calomel (HgCl) | rev-vdW-DF2 | minimum optical phonon frequency ω_min at the Γ point (imaginary modes negative) 38.66 cm^-1
Lu₂Ni₂Ga (space group Immm, no. 71) | DFT (PBEsol) | minimum optical phonon frequency ω_min at the Γ point (imaginary modes negative) 109.3 cm^-1
KLa₂NbO₆ (space group C2/m, no. 12), +2% biaxial strain in the (001) plane | r2SCAN meta-GGA | minimum optical phonon frequency ω_min at the Γ point (imaginary modes negative) 84.58 cm^-1
Ti₄C₅ (space group I4/m, no. 87) | MACE-MPA-0 (machine-learned potential) | minimum optical phonon frequency ω_min at the Γ point (imaginary modes negative) 228.4 cm^-1